When Te replacing As neighboring Be replacing Ga (Te_As–Be_Ga) in AsGa (charge 0, atom: Te with 1 Be at 2.51 Å and 3 Ga at 2.67 Å, part of the defect) is calculated with HSE06 ΔSCF on r2SCAN geometries (remark: such values missed their lab check, which had only other elements; one k-point can split like atoms by about 0.3 eV), the core-level Te 3d binding-energy shift (relative to Te on As's site at charge +1) is -0.35 eV.